We ran LDA on SnCuNi2 (P4/mmm, no. 123) and found that its density of states within about 0.2 eV of the Fermi energy is 0.532 states/eV per atom, its Fermi velocity averaged over the Fermi surface is 4.754 10⁵ m/s and its E − E(Fm-3m) is 20.15 meV/atom.